formula  system  theory  remark  result
a-In2O3  O atom (bonded to 4 In; 3.40 Å from the defect) at interstitial H (charge -1; as a hydroxyl; nearest metals In at 2.6 Å, In at 2.6 Å, In at 2.8 Å, In at 2.9 Å and In at 3.0 Å)  r2SCAN  not checked against measurements; a learned potential made the glass; it may ionize in a larger cell; metals trap two of the electrons, and in HSE06 such forms are almost never as stable as charge +1; includes a lasting rearrangement of the glass; without the cell's charged background, about 0.2 eV higher per unit of positive charge; with the core hole its sign may differ  initial-state O 1s binding-energy shift (relative to its element's mean in the defect-free film) 0.34 eV; initial-state O 1s binding-energy shift (relative to the same atom without the defect) 0.12 eV
gaseous Zr(SH)2  name: bis(sulfanyl)zirconium  PBE0-D3(BJ)//ωB97X-D3(BJ)  not checked against measurements; a ground state's spin is unsure  vertical ionization energy 7.07 eV; adiabatic ionization energy 6.80 eV; vertical electron affinity 1.13 eV; adiabatic electron affinity 1.26 eV
the reaction SiHCl3* → SiHCl2* + Cl* on Mo(111)  -  RPBE//rev-vdW-DF2  it probably has a faster way to split; the saddle is mainly another motion than the bond's breaking; the reactant is unbound in this method, so this means little  activation barrier from the adsorbed reactant 0.30 eV
4H-SiC(0001) with all other surface sites terminated by H  reaction CH3* + H* → CH2* + H2(g) (elimination from an adsorbed fragment; the group's H leaves with the other site's H, and its C atom bonds to that site) at two neighbouring top atoms (Si-CH3 and Si-H), lateral cell size 0.98 nm²  r²SCAN+rVV10  -  change in the cell's outward dipole (at the transition state, from the surface before the step) -0.02 e Å; change in the cell's outward dipole (after the step, with any gaseous product gone, from the surface before the step) 0.03 e Å
MgSiO3 (amorphous)  reaction Si-O + NH3 → Si-NH2 + H-O of one molecule with one Si-O bond, one representative bond, r = 1.61 Å, attacked atom Si (neighbors O ×4), leaving atom O (neighbors Si ×1, Mg ×3, angles to the bond 82°/99°/113°)  rev-vdW-DF2 on r²SCAN+rVV10 geometries  the same calculation in r2SCAN+rVV10 missed its lab check on reaction energies; a learned potential made the glass; other bonds change too; the search is unsure in glasses with a metal; the attacked bond doesn't fully break  reaction energy (from the free gas and the empty glass, negative if favourable) 1.60 eV
a-InGaZnO4  O atom (bonded to 3 In and 1 Ga; to 2 In and 1 Ga without the defect; 2.08 Å from the defect) at an O vacancy holding one H (charge +1; as H on metal; the missing O was bonded to 3 In and 1 Ga; nearest metals In at 1.9 Å, In at 2.1 Å, Ga at 2.4 Å, In at 2.4 Å and Ga at 3.3 Å)  HSE06 on r²SCAN geometries  such values missed their lab check; a learned potential made the glass; includes a lasting rearrangement of the glass  quadrupole coupling C_Q of ¹⁷O -1.12 MHz
amorphous Ga-Zn oxide (Ga:Zn = 5:1)  Ga atom (neighbours O at 1.85, 1.92, 1.94, 2.01 and 2.02 Å; nearest metal Ga at 3.01 Å; 4.06 Å from the defect) at an O vacancy (charge +1; the missing O was bonded to 3 Ga; nearest metals Ga at 1.5 Å, Ga at 1.9 Å, Ga at 2.2 Å, Ga at 3.2 Å and Ga at 3.6 Å)  LAK on r²SCAN geometries  not checked against measurements; a learned potential made the glass; the isotropic part lacks core polarization; this form is never the stable one in HSE06  isotropic ⁶⁹Ga hyperfine coupling 26.4 MHz; principal ⁶⁹Ga hyperfine value (smallest in size) 23.8 MHz; principal ⁶⁹Ga hyperfine value (middle in size) 24.2 MHz; principal ⁶⁹Ga hyperfine value (largest in size) 31.2 MHz
Heusler InNi2Mg  -  RPBE  not checked against measurements  squared Drude plasma energy 39.3 eV²
an isolated pair of neutral Cr and Ta atoms  lowest electronic state found  scalar-relativistic r²SCAN  -  energy of the next electron configuration found above the lowest (0.7 Å apart) 0.56 eV; energy of the next electron configuration found above the lowest (1.5 Å apart) 0.62 eV; energy of the next electron configuration found above the lowest (1.8 Å apart) 0.21 eV; energy of the next electron configuration found above the lowest (2 Å apart) 0.55 eV
the gas-phase reaction VF4 + H2O → VF3(OH) + HF  -  CCSD(T)//PBE0-D3(BJ)  not checked against measurements  reaction enthalpy at 298 K 13.9 kJ/mol
clean Rh(111)  surface Rh atom (bonded to H and 9 Rh; level with the adsorbate-free surface's top heavy atom; one of 2 alike) beside reacted SiH(NMe2)3 (split into C6H18N3Si (on Rh) and H (on Rh)), at a coverage of 1.01/nm²  r²SCAN+rVV10  other products may be lower  bond length Rh-H 1.92 Å; shortest bond length Rh-Rh 2.63 Å; longest bond length Rh-Rh 2.74 Å
gaseous IrOF2⁺  singlet, cation of: difluorooxoiridium  ωB97M-V//ωB97X-D3(BJ)  -  electronic energy of the triplet relative to the singlet 0.33 eV
GaN  Pt in an interstitial position  r²SCAN with HSE06 band edges  a lower state may be missing; spin-orbit coupling matters here, and is left out; less sure for a partly filled d or f shell; the host's gap may be too narrow  transition level above valence band (+2/+1) 0.77 eV; transition level below conduction band (+2/+1) 2.45 eV; transition level above valence band (+1/0) 1.56 eV; transition level below conduction band (+1/0) 1.65 eV
surface reaction Al(CH3CH(CH2)CH3)2(acac)(ads) → Al(CH3CH(CH2)CH3)(acac)(ads) + CH3CH(CH2)CH3(ads) on Al/Rh-terminated RhAl(110)  acac: acetylacetonate  RPBE//rev-vdW-DF2  this method puts whole depositions too far uphill  reaction energy (each species adsorbed separately) -0.57 eV
Al(CH3)2F on Al/Ni-terminated NiAl(110)  -  rev-vdW-DF2  this method missed its lab check on binding energies  harmonic free energy of adsorption at 10 Pa (200 °C) 0.05 eV; harmonic free energy of adsorption at 10 Pa (300 °C) 0.32 eV; harmonic free energy of adsorption at 10 Pa (400 °C) 0.59 eV
2H-MoSe2  P substituting for Mo  HSE06  -  distance from the P atom to its nearest neighbour, Se (charge +1) 2.36 Å; displacement of the P atom from the lattice site (charge +1) 0.81 Å; distance from the P atom to its nearest neighbour, Se (charge 0) 2.35 Å; displacement of the P atom from the lattice site (charge 0) 0.80 Å; distance from the P atom to its nearest neighbour, Se (charge -1) 2.36 Å; displacement of the P atom from the lattice site (charge -1) 0.78 Å